At the DFT (PBEsol) level, a neutral Rb antisite on the K site in elpasolite Rb₂KNiF₆ (40-atom simulation cell) shows a density of states within about 0.4 eV of the Fermi level of 0.268 states/eV per atom, a spin polarisation near the Fermi level of 91.67 %, a net spin moment of the cell of 4 μB and a largest spin moment on one atom of 0.901 μB.

According to vdW-DF3-opt2, tetragonal In₃Sn in P4/mmm has a density of states within about 0.4 eV of the Fermi level of 0.483 states/eV per atom.